[HSE06] Mg3ZnMo4O16 (C2, monoclinic): energy of mixing from ZnMoO4 and MgMoO4 in the P2/c structure = -0.162 meV/atom